[harmonic transition-state theory on rev-vdW-DF2] the reaction Pt(acac)* + H* → Pt* + Hacac* on Si-terminated PtSi(011) (axes b < a < c), Hacac: acetylacetone (enol), acac: acetylacetonate (remark: this method missed its lab check on barriers; the barrier may be far too high, as the path may not begin at the reactant's lowest pose): log10(kf/s⁻¹) at 200 °C, per site at unit coverages = -6.1, log10(kf/s⁻¹) at 300 °C, per site at unit coverages = -2.4, log10(kf/s⁻¹) at 400 °C, per site at unit coverages = 0.2, common logarithm of the rate constant of the back reaction in s⁻¹ per site, at 300 °C and unit coverages = 6.9
[harmonic transition-state theory on RPBE//rev-vdW-DF2] the reaction CH3CH2CH2CH3* → CH3CH2CH2CH2* + H* on Si-terminated ZrSi2(021) (axes c < a < b) (remark: the barrier may be too low, as DFT didn't follow the whole path; the reactant is unbound in this method, so this means little): log₁₀ of the forward rate constant kf (s⁻¹) at 200 °C = -4.5, log₁₀ of the forward rate constant kf (s⁻¹) at 300 °C = -1.7, log₁₀ of the forward rate constant kf (s⁻¹) at 400 °C = 0.2
[harmonic transition-state theory on RPBE//rev-vdW-DF2] elementary step Ni(CO)₂* → Ni(CO)* + CO* over (Ni,Si)-terminated NiSi(010) indexed with b < a < c: log₁₀ of the forward rate constant kf (s⁻¹) at 200 °C = 12.4, log₁₀ of the forward rate constant kf (s⁻¹) at 300 °C = 12.4, log₁₀ of the forward rate constant kf (s⁻¹) at 400 °C = 12.5, common logarithm of the rate constant of the back reaction in s⁻¹ per site, at 300 °C and unit coverages = 9.6
[harmonic transition-state theory on r2SCAN+rVV10//rev-vdW-DF2] Al(C₂H₅)₃(ads) → Al(C₂H₅)₂(ads) + C₂H₅(ads) on θ-CuAl₂(001) (Al termination, acetylacetonate precoverage 1.1 nm⁻²), 1.83 nm² cell, acac: acetylacetonate (remark: the same calculation in rev-vdW-DF2 missed its lab check on clean surfaces' barriers; the surface itself rearranges; it may split as it lands; may be too fast, as any rise to the separated fragments isn't counted): log₁₀ of the forward rate constant kf (s⁻¹) at 200 °C = 9.2, log₁₀ of the forward rate constant kf (s⁻¹) at 300 °C = 9.8, log₁₀ of the forward rate constant kf (s⁻¹) at 400 °C = 10.3
[harmonic transition-state theory on r2SCAN+rVV10//rev-vdW-DF2] loss of one F atom from adsorbed SiF₂I₂ to the surface, forming SiFI₂* and F*, on Si-terminated MoSi₂(112) in the tetragonal phase (remark: the same calculation in rev-vdW-DF2 missed its lab check on barriers): log₁₀ of the forward rate constant kf (s⁻¹) at 200 °C = 3.1, log₁₀ of the forward rate constant kf (s⁻¹) at 300 °C = 4.9, log₁₀ of the forward rate constant kf (s⁻¹) at 400 °C = 6.1, common logarithm of the rate constant of the back reaction in s⁻¹ per site, at 300 °C and unit coverages = -7.7, log10 of the reactive sticking coefficient at 300 °C = -7.7
[harmonic transition-state theory on r2SCAN+rVV10//rev-vdW-DF2] the reaction cyclo[CH(O)CH2CH2CHCHCH]* + O* → cyclo[CH(O)CH2CHCHCHCH]* + OH* on Mo(110) (remark: the same calculation in rev-vdW-DF2 missed its lab check on barriers): log10(kf/s⁻¹) at 200 °C, per site at unit coverages = -1.7, log10(kf/s⁻¹) at 300 °C, per site at unit coverages = 0.9, log10(kf/s⁻¹) at 400 °C, per site at unit coverages = 2.7, common logarithm of the rate constant of the back reaction in s⁻¹ per site, at 300 °C and unit coverages = 5.1
[harmonic transition-state theory on RPBE//rev-vdW-DF2] SiH₃SiH₂SiH₂* dissociation to SiH₂SiH₂* + SiH₃* over the Ru/Si-terminated CsCl-type RuSi(110) slab (remark: an adsorbate has partly split; the saddle has no imaginary mode on a rigid slab; an earlier saddle may be higher; further bonds break past the saddle): log₁₀ of the forward rate constant kf (s⁻¹) at 200 °C = 0.3, log₁₀ of the forward rate constant kf (s⁻¹) at 300 °C = 2.4, log₁₀ of the forward rate constant kf (s⁻¹) at 400 °C = 3.8
[harmonic transition-state theory on optB88-vdW//rev-vdW-DF2] elementary step SiClF* + * → SiF* + Cl* on NiSi₂(111) with Si termination (remark: the same calculation in rev-vdW-DF2 missed its lab check on barriers): log₁₀ of the forward rate constant kf (s⁻¹) at 200 °C = 9.5, log₁₀ of the forward rate constant kf (s⁻¹) at 300 °C = 10.1, log₁₀ of the forward rate constant kf (s⁻¹) at 400 °C = 10.4, common logarithm of the rate constant of the back reaction in s⁻¹ per site, at 300 °C and unit coverages = 8.9
[harmonic transition-state theory on RPBE//rev-vdW-DF2] reaction Ru(C6H6)(tmm)* → Ru(CH2C(CH)CH2)(C6H6)* + H* on Ru(0001) precovered with 12.6 O per nm², 1.59 nm² cell, tmm: trimethylenemethane (remark: includes a transfer of charge that depends on the cell, and is probably overstated; the barrier may be too low, as DFT didn't follow the whole path): log₁₀ of the forward rate constant kf (s⁻¹) at 200 °C = -13.2, log₁₀ of the forward rate constant kf (s⁻¹) at 300 °C = -9.0, log₁₀ of the forward rate constant kf (s⁻¹) at 400 °C = -6.0
[harmonic transition-state theory on RPBE//rev-vdW-DF2] the reaction CH3CNHCH2* → CH3CNHCH* + H* on Ir(111): log₁₀ of the forward rate constant kf (s⁻¹) at 200 °C = 7.5, log₁₀ of the forward rate constant kf (s⁻¹) at 300 °C = 8.4, log₁₀ of the forward rate constant kf (s⁻¹) at 400 °C = 9.0, common logarithm of the rate constant of the back reaction in s⁻¹ per site, at 300 °C and unit coverages = 6.6
[harmonic transition-state theory on r2SCAN+rVV10//rev-vdW-DF2] decomposition of chemisorbed or physisorbed CH₃CHCHC to surface-bound CH₂CHCHC and H on Al/Ni-terminated NiAl(110) (remark: the same calculation in rev-vdW-DF2 missed its lab check on barriers): log₁₀ of the forward rate constant kf (s⁻¹) at 200 °C = 4.1, log₁₀ of the forward rate constant kf (s⁻¹) at 300 °C = 5.6, log₁₀ of the forward rate constant kf (s⁻¹) at 400 °C = 6.7, common logarithm of the rate constant of the back reaction in s⁻¹ per site, at 300 °C and unit coverages = 7.2
[harmonic transition-state theory on optB88-vdW//rev-vdW-DF2] the reaction SiH3OC(CH3)(CHC(CH3)(O))* → acac* + SiH3* on Rh(211), acac: acetylacetonate (remark: the same calculation in rev-vdW-DF2 missed its lab check on barriers; a lower, chelated state may have been missed; the path may rise further; it probably has a faster way to split; only an estimate, as no saddle converged; further bonds break past the saddle): log₁₀ of the forward rate constant kf (s⁻¹) at 200 °C = 11.7, log₁₀ of the forward rate constant kf (s⁻¹) at 300 °C = 11.9, log₁₀ of the forward rate constant kf (s⁻¹) at 400 °C = 12.1
[harmonic transition-state theory on RPBE//rev-vdW-DF2] the reaction Rh(C2H5)F2* → RhF2* + C2H5* on Al/Rh-terminated RhAl(110): log₁₀ of the forward rate constant kf (s⁻¹) at 200 °C = -2.7, log₁₀ of the forward rate constant kf (s⁻¹) at 300 °C = -0.1, log₁₀ of the forward rate constant kf (s⁻¹) at 400 °C = 1.7, common logarithm of the rate constant of the back reaction in s⁻¹ per site, at 300 °C and unit coverages = 4.5
[harmonic transition-state theory on rev-vdW-DF2] C₂H₅* → C₂H₄* + H* on the Mo/N-terminated β-Mo₂N(001) surface (remark: this method missed its lab check on barriers): log₁₀ of the forward rate constant kf (s⁻¹) at 200 °C = 9.7, log₁₀ of the forward rate constant kf (s⁻¹) at 300 °C = 10.3, log₁₀ of the forward rate constant kf (s⁻¹) at 400 °C = 10.7, common logarithm of the rate constant of the back reaction in s⁻¹ per site, at 300 °C and unit coverages = 4.9
[harmonic transition-state theory on optB88-vdW//rev-vdW-DF2] SiH₃SiH₂SiH₂* → SiH₂SiH₂* + SiH₃* over the Si-terminated (011) facet of RhSi (MnP-type structure, b < a < c) (remark: the same calculation in rev-vdW-DF2 missed its lab check on barriers): log₁₀ of the forward rate constant kf (s⁻¹) at 200 °C = 6.8, log₁₀ of the forward rate constant kf (s⁻¹) at 300 °C = 7.9, log₁₀ of the forward rate constant kf (s⁻¹) at 400 °C = 8.7, common logarithm of the rate constant of the back reaction in s⁻¹ per site, at 300 °C and unit coverages = 0.5
[harmonic transition-state theory on RPBE//rev-vdW-DF2] the reaction SiHI2* → SiI2* + H* on Si-terminated CoSi2(111): log₁₀ of the forward rate constant kf (s⁻¹) at 200 °C = 10.1, log₁₀ of the forward rate constant kf (s⁻¹) at 300 °C = 10.6, log₁₀ of the forward rate constant kf (s⁻¹) at 400 °C = 10.9, common logarithm of the rate constant of the back reaction in s⁻¹ per site, at 300 °C and unit coverages = 8.1